Calculated properties

Compound & Symmetry & System & Functional & Remark & Result & expt. \\
\hline
GaCr(BO3)2 & R-3 & - & DFT-r2SCAN & the magnetic order is undecided & site magnetic moment (max.) 2.46 Bohr magnetons; magnetisation μ$_{0M}$ 0.41 T; energy advantage of parallel spin alignment over the best alternative arrangement 2 meV per magnetic atom & - \\
tetragonal Pd$_4$LaBaGeSi$_3$ & P4/nmm & - & DFT-r2SCAN & - & D$_{calc}$ 7.09 g/cc; energy relative to competing phases 33 meV atom⁻¹; atomization energy per atom 4.84 eV per atom; density of states at the Fermi energy 0.47 per eV per atom & - \\
tetragonal Al$_8$Pd$_4$Rh$_5$RuGe$_2$ & I$\bar{4}$m2 & - & DFT-r2SCAN & - & shear modulus 55 GPa; modulus of elasticity 146 GPa & - \\
monoclinic Ti$_4$Bi$_4$BaO$_{15}$ & Cm & - & DFT-r2SCAN & - & volume per atom 13.2 A^3/atom & - \\
Li3MgCd2Te3Br3 & Pmn21 & - & evGW0 & - & theoretical electronic band gap 2.79 eV & - \\
Eu3GaO & Imma & (010) surface & DFT-r2SCAN & - & surface energy 0.74 J/m² & - \\
triclinic Cu$_4$O$_4$N & P$\bar{1}$ & (01$\bar{2}$) slab & r2SCAN+U+rVV10 & - & surface energy 1.21 J/m² & - \\
monoclinic Ta$_7$OsGd$_8$O$_{32}$ & C2 & - & DFT-r2SCAN & - & B$_0$ 156 GPa & - \\
orthorhombic Sn$_2$CaCs$_3$Br$_9$ & Ima2 & - & r2SCAN+rVV10 & - & net magnetic moment μ 0.00 μB per atom & - \\
rhombohedral TaCo$_2$SbO$_6$ & R3 & - & r2SCAN+U+rVV10 & - & shear modulus 43 GPa; modulus of elasticity 117 GPa & - \\
orthorhombic VNbTa$_6$P$_8$ & Pmm2 & - & DFT-PBEsol & - & B$_0$ 213 GPa & - \\
rhombohedral MoV$_6$Se$_{11}$S$_3$ & R3 & - & r2SCAN+D4 & - & formation energy -0.87 eV per atom & - \\
orthorhombic Zr$_2$InTl$_3$O$_{10}$ & Pmn2$_1$ & - & DFT-r2SCAN & - & D$_{calc}$ 8.14 g/cc; energy relative to competing phases 81 meV atom⁻¹; atomization energy per atom 5.01 eV per atom & - \\
Fe2RhO3(BO3) & Pm & - & r2SCAN+U & - & B$_0$ 188 GPa & - \\
HfCu4Ag & F-43m & (331) surface & DFT-r2SCAN & - & surface energy 1.98 J/m² & - \\
OsSbS & P21/c & - & DD-RSH-CAM with spin-orbit coupling & - & theoretical electronic band gap 1.65 eV & band gap 1.2 eV (thermal gap, from data above 700 K, resistivity vs temperature) \\